Computed values

We ran DD-PBE0 on HSE06 geometries on the Ba_Hf-S_O complex in monoclinic HfO2 (P21/c, monoclinic) (charge +1, spin 1/2, on the O site with 3 Hf at a mean 2.08 Å, about C1 symmetry, nucleus: O with 1 S at 2.02 Å and 3 Hf at 2.14 to 2.22 Å, 2.02 Å from the atom with the most spin) (remark: this charge is never the stable one) and found that its Fermi contact hyperfine coupling a_iso of ¹⁷O is -39.0 MHz, its anisotropic ¹⁷O hyperfine coupling constant b (A∥ = a + 2b) is -29.9 MHz, its ¹⁷O quadrupole coupling constant is -3.92 MHz and its local spin population from Voronoi analysis is 0.178 electrons.